Simulation summary

- ZnO (zinc(II) oxide), $\mathrm{N_{O}}$, zero net charge, N↑ − N↓ = 1: r2SCAN meta-GGA nitrogen–zinc distance for the 3 closest zinc neighbors 1.95 Å, N–Zn stretching force constant for the 3 nearest Zn neighbors 6.2 eV/Å², d(N–Zn) for the 4th nearest Zn atom 1.96 Å, bond-stretching force constant k between N and its 4th closest Zn atom 5.6 eV/Å²
- monoclinic zirconium dioxide, vanadium on the Zr site, charge -2, spin 3/2, about C1 symmetry, nucleus: Zr with 7 O at 2.03 to 2.28 Å, 3.14 Å from the atom with the most spin: HSE06 hybrid DFT (remark: hardly checked against measurements for such a metal; the isotropic part is numerically unsure by about 3 MHz; the isotropic part lacks core polarization) ⁹¹Zr hyperfine interaction tensor eigenvalue closest to zero -1.47 MHz, intermediate-magnitude principal value of the ⁹¹Zr hyperfine tensor -1.59 MHz, ⁹¹Zr hyperfine interaction tensor eigenvalue of greatest magnitude -2.05 MHz
- GaSb(110) at zero adsorbate coverage, etch step (*Sb)2(*SbH)GaCl → the surface without it + GaCl(g) (GaCl leaving; once the site has reacted with 1 HCl), in-plane supercell area: 1.58 nm2: r2SCAN+rVV10 (remark: it's only for a move to another site; the saddle may be that of another motion) zero-point correction to the activation barrier -0.04 eV
- single Ag atom adsorbed at the B step edge (triangular microfacet) of Pd(111): r2SCAN+rVV10 (remark: this method missed its lab check on barriers; the slab's magnetism may be an artefact) hopping activation energy on the upper side of the step, on the terrace 0.078 eV, hopping activation energy along the base of the step 0.374 eV, hopping barrier for interlayer transport down the step, measured from the upper-edge site 0.543 eV, step-edge (Ehrlich–Schwoebel) barrier for interlayer hopping, descent saddle minus terrace saddle 0.515 eV, step-down diffusion barrier via atomic exchange, relative to the upper-edge site 0.408 eV, E$_{ES}$ (exchange), descent saddle relative to terrace saddle 0.380 eV
- InP(110) (clean surface), surface In atom (bonded to 3 P, and to O of the adsorbate; 0.5 Å below the adsorbate-free surface's top heavy atom) beside intact adsorbed H2O, θ = 0.68 nm⁻²: r2SCAN ΔSCF on r2SCAN+rVV10 geometries (remark: its lab check passed, but had no case like this; its calibration, in a metal, may not carry over) BE(In 3d5/2) relative to E$_{vac}$ of the surface prior to adsorption (single-line experimental calibration) 449.36 eV
- non-crystalline In-Zn oxide of metal composition In:Zn = 5:1, In atom (bonded to 5 O at 2.05 to 2.29 Å), non-defective cell, melt-quench realization 3: HSE06 on r2SCAN geometries (remark: such values missed their lab check, which had only other elements; a learned potential made the glass) indium-115 quadrupolar coupling C_Q -173 MHz
- a-SrTiO$_3$, reaction Ti-O + HCl → Ti-Cl + H-O of one molecule with one Ti-O bond, at a representative 1.8 Å Ti–O bond, attacked Ti coordinated by 4 O, leaving O by 1 Ti and 3 Sr at 109°, 114° and 124° to the bond: PBE0-D3(BJ) on r2SCAN+rVV10 geometries (remark: the same calculation in r2SCAN+rVV10 missed its lab check on reaction energies; a learned potential made the glass; other bonds change too; the search is unsure in glasses with a metal; the molecule falls apart with no barrier; the attacked bond doesn't fully break; includes a lasting rearrangement of the glass) net reaction energy E$_{rxn}$ (reference: molecule in vacuum and empty glass matrix, negative values favorable) 0.03 eV
- surface-bound SiI$_2$N(C(CH$_3$)(NCH(CH$_3$)$_2$))(CH(CH$_3$)$_2$) splitting into surface-bound iPr-amd and SiI$_2$ on NiSi(010) with Ni/Si termination (axes b < a < c), iPr-amd: N,N'-diisopropylacetamidinate: rev-vdW-DF2 N-Si bond length in the transition state (breaking bond) 2.28 Å, magnitude of the imaginary frequency at the transition state in the rigid-slab approximation 93 cm-1, transition-state net Bader charge of the adsorbate -0.63 e, ZPE(TS) − ZPE(reactant state) 0.00 eV
- supported Rh_2 cluster on the θ-TaN(0001) surface with a complete NH layer in the next N positions, lowest-energy geometry found, no chemical reaction with the support: RPBE (remark: the same calculation in r2SCAN+rVV10 missed its lab check; a much lower form counts as reacted only by a slightly stretched bond; rests on an intact structure that is metastable against reacting with the surface; an idealized termination) energy per atom relative to the bulk metal 3.32 eV, E$_b$ = (E$_{slab}$ + n E$_{atom}$ − E$_{cluster}$/slab)/n 1.66 eV
- monoclinic HfO2(001) between Ti3AlC(001) electrodes, interstitial H (1.8 Å into the monoclinic HfO2(001) from the electrode's outer plane; nearest its centre are H at 0.0 Å, Ti at 2.0 Å and Hf at 2.1 Å) in a stack: PBEsol on r2SCAN geometries (remark: atoms' shifts narrowly missed their lab check; one small model of the interface; the stack's own moments are left out) defect-induced O 1s BE shift in the initial-state approximation (one atom, 3.7 Å from the defect center) -0.12 eV, initial-state contribution to the defect-induced Hf 4f binding-energy shift ΔE$_B$, averaged over 2 atoms at a distance of 3.7 Å from the defect center -0.04 eV
- amorphous mixed oxide of indium, gallium and zinc in the atomic proportions 3:1:1, In atom (bonded to 6 O; 3.44 Å from the defect) at interstitial H (charge -1; as H on metal; nearest metals In at 1.9 Å, In at 2.0 Å, Zn at 2.7 Å, Ga at 2.9 Å and In at 3.4 Å): HSE06 on r2SCAN geometries (remark: such values missed their lab check, which had only other elements; a learned potential made the glass; usually not the lowest form at this charge) indium-115 quadrupolar coupling C_Q -223 MHz
- reaction Cu(hfac)(cod)* + O* → Cu(cod)* + CF3C(O)2CHC(CF3)O* on Cu(111), cod: 1,5-cyclooctadiene, hfac: hexafluoroacetylacetonate: RPBE//rev-vdW-DF2 (remark: this method puts whole depositions too far uphill) reaction energy for separately adsorbed reactants and products 0.34 eV
- grain-boundary diffusion of interstitial F along the Σ3 (111)[1$\bar{1}$0] STGB of CsCl-type IrAl: r2SCAN meta-GGA (remark: not checked against measurements; some host atoms leave their sites in the lowest form) energy change on moving the defect from bulk IrAl to the boundary (negative if energetically favourable) -3.79 eV
- IrO$_2$ (iridium dioxide) (P4$_2$/mnm, tetragonal), $\mathrm{Sn_{O}}$: optB86b-vdW on r2SCAN geometries (remark: not checked against measurements) solution energy of Sn relative to bulk Sn and O$_2$ 6.53 eV
- monoclinic (P21/c) HfO2 with Y on 3.12% of the cation sites and H on 1.56% of the anion sites, stress-free, one quasi-random Hf31YO63H cell: r2SCAN meta-GGA average low-frequency dielectric constant at constant strain 17.4, smallest principal value of ε$_r$^S (static) 14.5, middle eigenvalue of the static dielectric tensor at fixed strain 18.1, highest principal static relative permittivity at constant strain 19.7
- sigma-5 (210)[001] symmetric tilt grain boundary in fcc Rh with In impurity, Rh substitutional site, 1.2 Å off the boundary plane, 1 solute/0.81 nm²: r2SCAN meta-GGA (remark: this method missed its lab check) dopant or impurity segregation energy, bulk Rh substitutional site as zero (negative if trapped) -0.29 eV